Simulation summary

Ti2TaZn [P4/mmm] by MACE-MPA-0 (machine-learned potential) => volume per atom 16.6 A^3/atom
Sc2Pt10SbAs [I4/mmm] by MACE-MPA-0 (machine-learned potential) => volume per atom 17.2 A^3/atom
VNbO4 [P-421m] by DFT-PBEsol => volume per atom 10.8 A^3/atom
BaCdOPo [P63mc] by hybrid DFT (HSE06) => volume per atom 29.7 A^3/atom
SmPdZn [P-62m] by SevenNet-l3i5 (machine-learned potential) (remark: doubtful: it relaxed to a cell whose proportions differ from the given one's by over 8%) => volume per atom 20.8 A^3/atom
Zn5SSe3Te [R3m] by hybrid DFT (HSE06) => volume per atom 23.6 A^3/atom
MoRu2Co [P-6m2] by DFT-PBEsol => volume per atom 13.2 A^3/atom
Y5ScSiSe3S2 [Cm] by DFT (r2SCAN) => volume per atom 22.7 A^3/atom
Rh3Sn4 [R-3m] by PET-OMAD-S (machine-learned potential) => volume per atom 19.7 A^3/atom
BaOsCoO6 [P312] by DFT (r2SCAN) => volume per atom 14.0 A^3/atom
U2OsAl3 [P63/mmc] by SevenNet-0 (machine-learned potential) => volume per atom 18.3 A^3/atom
CuAg2O [C2/m] by hybrid DFT (HSE06) => volume per atom 14.0 A^3/atom